DFT results

At the DFT-r2SCAN level, LaScS3 (Pnma, No. 62) shows a lattice thermal conductivity κ_a at 300 K from r2SCAN BTE calculations of 2.68 W m-1 K-1, a lattice contribution to the thermal conductivity along b at 300 K (Boltzmann transport, r2SCAN meta-GGA) of 2.44 W m-1 K-1, a phonon thermal conductivity along the c axis at 300 K from r2SCAN Boltzmann transport calculations of 2.09 W m-1 K-1, a κ-weighted median phonon MFP (r2SCAN, BTE, 300 K) of 31.1 nm, an isotope-pure κ_ph at T = 300 K, averaged over directions (BTE, r2SCAN) of 2.42 W m-1 K-1 and a r2SCAN BTE 4ph share of heat-carrying phonon scattering at T = 300 K of 10.5 %.

According to r2SCAN+rVV10, Mn5Co3 (Cmmm, No. 65) has an atomic volume of 12.1 Å³ per atom.

According to DFT-r2SCAN, Sc5Te3 (P63/mcm) has a net magnetic moment μ of 0.00 μB per atom.

At the r2SCAN+rVV10 level, MgHg2Te3 (Imm2) (temperature: 300) shows a phonon thermal conductivity along the c axis at 300 K from r2SCAN Boltzmann transport calculations of 0.58 W m-1 K-1.

According to r2SCAN+rVV10, a (30-1)-oriented Cu2In2Te3S surface (C2, No. 5) has a specific surface energy of 0.53 J m-2.

According to DFT-r2SCAN, AgTa3O8 (Ibam, No. 72) has a lattice thermal conductivity κ_a at 300 K from r2SCAN BTE calculations of 3.82 W m-1 K-1, a lattice contribution to the thermal conductivity along b at 300 K (Boltzmann transport, r2SCAN meta-GGA) of 2.73 W m-1 K-1, a phonon thermal conductivity along the c axis at 300 K from r2SCAN Boltzmann transport calculations of 2.84 W m-1 K-1, a κ-weighted median phonon MFP (r2SCAN, BTE, 300 K) of 3.7 nm, an isotope-pure κ_ph at T = 300 K, averaged over directions (BTE, r2SCAN) of 3.13 W m-1 K-1 and a r2SCAN BTE 4ph share of heat-carrying phonon scattering at T = 300 K of 10.7 %.

At the DFT-HSE06 level, pyrochlore Cd2Ta2O7 shows a computed smallest direct gap of 4.09 eV.

At the DFT-r2SCAN level, LaPtCd (Cmcm) shows a net magnetic moment μ of 0.00 μB per atom.

According to r2SCAN+rVV10, elpasolite Cs2NaBiBr6 has an atomic volume of 36.4 Å³ per atom.

According to the Boltzmann equation for a metal (on r2SCAN's electron-phonon coupling, with PBEsol's spin-orbit correction), Zr12Tl3Sn (Im-3m, No. 229) (spin-orbit: if heavy) has a phonon-limited electrical resistivity at 300 K (r2SCAN, including any spin-orbit correction) of 41.65 μΩ-cm, a ρ_ph(300 K) along the most conductive axis of 41.65 μΩ-cm, a ratio of the largest to the smallest principal resistivity of 1.00, an electron λ_mfp (300 K, r2SCAN, any SOC correction applied) of 4.5 nm, a τ_Drude (300 K, r2SCAN, SOC-corrected where applicable) of 9.9 fs and an electrical resistivity of a square nanowire 8 nm wide at 300 K (r2SCAN, with any SOC correction) of 64.1 μΩ-cm.

According to anisotropic Eliashberg theory in r2SCAN, Sc6Al2C (Fm-3m, No. 225) has an anisotropic Eliashberg T_c (r2SCAN, with any spin-orbit correction) of 0.0 K.

At the DFT-r2SCAN level, LaYO2(O2) (Cm, No. 8) shows an atomic volume of 14.1 Å³ per atom.

At the DFT-r2SCAN level, La3AlTe6 (Cmc21, No. 36) shows a formation energy per atom of -1.54 eV atom⁻¹.

According to Boltzmann equation in r2SCAN+rVV10, CuCd2GaSe2S2 (Cm, No. 8) has a wave-like tunneling fraction of the lattice thermal conductivity at 300 K from the Boltzmann transport equation with r2SCAN of 8.90 % and a mean relative phonon linewidth at 300 K (BTE, r2SCAN) of 6.44 %.

At the G0W0@r2SCAN level, LuRu2P2 (I4/mmm, No. 139) shows a G0W0 electron lifetime at 2 eV of 9.8 fs, a G0W0 electron inelastic mean free path at 2 eV of 4.6 nm, a G0W0 electron inelastic mean free path at 5 eV of 1.2 nm, a G0W0 quasiparticle lifetime of holes 2 eV below the Fermi level of 8.3 fs and a hole IMFP at 2 eV (G0W0) of 2.7 nm.

At the linear response in r2SCAN level, Ba2PdIn3 (Cm, No. 8) shows an electron-phonon interaction constant λ of 0.24.

At the PBEsol, with HSE06's band energies level, LiTlCdSe3 (Cm, No. 8) shows an acoustic phonon contribution to electron resistivity (to the nearest 5%) of 0.00 %, a momentum relaxation time τ_m of electrons of 52 fs, an electron mobility along the highest-mobility axis (full matrix elements) of 540 cm² V⁻¹ s⁻¹, a magnitude of the Seebeck coefficient at an electron concentration of 10¹⁸ cm⁻³ in that model of 250 uV/K, a HSE06 electron DOS effective mass of 0.16 mₑ and an n-type weighted mobility μ_n(m_d*/m_0)^(3/2) of 34 cm² V⁻¹ s⁻¹.

According to DFT-r2SCAN, Mg2TiN2 (P-3m1) has a clean-limit London penetration depth (r2SCAN, with any spin-orbit correction) of 55 nm, an intrinsic coherence length ξ_0 (r²SCAN, SOC-corrected where applicable) of 1676 nm, a λ × mean-squared phonon energy from r2SCAN (SOC correction included, if any) of 805 meV² and a logarithmic average phonon frequency ω_log in r2SCAN, including any spin-orbit correction of 38.4 meV.

At the DFT-r2SCAN level, KEuIrH6 (F-43m, No. 216) shows a bulk modulus B of 39 GPa.

At the DFT-r2SCAN level, β-Mg3As2 (P-3m1) shows a lattice thermal conductivity κ_a at 300 K from r2SCAN BTE calculations of 1.89 W m-1 K-1, a lattice contribution to the thermal conductivity along b at 300 K (Boltzmann transport, r2SCAN meta-GGA) of 1.89 W m-1 K-1, a phonon thermal conductivity along the c axis at 300 K from r2SCAN Boltzmann transport calculations of 2.12 W m-1 K-1, a κ-weighted median phonon MFP (r2SCAN, BTE, 300 K) of 8.9 nm, an isotope-pure κ_ph at T = 300 K, averaged over directions (BTE, r2SCAN) of 1.99 W m-1 K-1 and a r2SCAN BTE 4ph share of heat-carrying phonon scattering at T = 300 K of 15.3 %.

According to DFT-r2SCAN, Zr2ZnN (Cmcm, No. 63) has a net magnetic moment μ of 0.00 μB per atom.

According to r2SCAN+rVV10, Co3InSn2 (P6/mmm, No. 191) has a modulus of rigidity of 68 GPa and a Young's modulus of 172 GPa.

According to DFT-r2SCAN, a (310)-oriented NaAu4In2 surface (I4/mcm, No. 140) has a workfunction of 4.07 eV.

At the DFT-HSE06 level, Be2SiO4 (R-3, No. 148) (temperature: 300) shows a κ_L along the highest-κ_L direction (BTE, HSE06, 300 K) of 80.77 W m-1 K-1, an orientation-averaged phonon thermal conductivity at 300 K excluding phonon-isotope scattering (BTE with the HSE06 hybrid functional) of 61.49 W m-1 K-1, a relative weight of the four-phonon channel in the scattering of phonons that carry heat, from HSE06-based Boltzmann transport at 300 K of 2.7 %, a cutoff MFP giving half of the total lattice thermal conductivity at 300 K by the BTE with the HSE06 hybrid functional of 170.0 nm, a κ_lat (a axis, 300 K, HSE06 BTE) of 51.09 W m-1 K-1 and a BTE-calculated LTC along the b axis at 300 K using HSE06 of 51.09 W m-1 K-1.

At the derived from AMSET without the carriers' screening of phonons (r2SCAN's bands fitted to HSE06's, with spin-orbit coupling), and from the phonons' Boltzmann equation (r2SCAN) level, chalcopyrite ZnSiAs2 shows a peak n-type ZT at 600 K with the lattice thermal conductivity scaled from 300 K of 0.325.

According to r2SCAN0, SrCa4O5 (C2/m) has a net magnetic moment μ of 0.00 μB per atom.

According to DFT-HSE06, CoAsS (P213, No. 198) has a computed smallest direct gap of 2.09 eV.

According to r2SCAN+rVV10, the (103) surface of AgInSnS4 (Imma) (remark: perhaps lowered by a distortion) has a specific surface energy of 0.59 J m-2.

According to DFT-r2SCAN, wurtz-stannite Ag2CdSnS4 has a crystallographic density D_x of 4.86 g/cm3, an E_hull (compound itself excluded from the hull) of -9 meV/atom and a cohesive energy of 3.18 eV atom⁻¹. In the lab, Ag2CdSnS4 (orthorhombic, Cmc21) shows a density of 4.9521 g/cm³ (X-ray density).

According to harmonic phonons (r2SCAN+U, with PBEsol+U's Born charges), Mn5O8 (C2/m, No. 12) has a minimum Γ-point optical phonon frequency using r2SCAN with a Hubbard U correction (imaginary modes negative) of 175 cm^-1, a centroid of the r2SCAN+U phonon DOS of 400 cm^-1, a zero-point energy (r2SCAN+U) of 74.3 meV/atom, a phonon ω_max (r2SCAN+U) of 718 cm^-1 and a volumetric specific heat at 298 K from r2SCAN+U harmonic phonons of 2.861 MJ/(m³·K).

According to r2SCAN+rVV10, Bi3In3Se8 (R-3m) has an atomic volume of 29.9 Å³ per atom.

According to phonons at Γ and the response to a field (r2SCAN+rVV10), Sr3Al2As4 (C2/c, No. 15) has a low-frequency dielectric constant used as input to AMSET of 15.1 and an effective POP energy of 23 meV.